DFT results

| compound | case | method | remark | activation barrier from the adsorbed reactant [eV] | energy of the transition state less that on the clean surface, both relative to the gas [eV] |
|---|---|---|---|---|---|
| the reaction Ru(EtCp)(dmpd)* → Ru(cyclo[C(CHCH3)CHCHCHCH])(dmpd)* + H* on Ru(0001) precovered with 5.0 O per nm² | 1.59 nm² cell, dmpd: 2,4-dimethylpentadienyl | rev-vdW-DF2 | this method missed its lab check on clean surfaces' barriers; the barrier may be too high, as the path starts above the reactants' lowest state | 0.71 | 0.35 |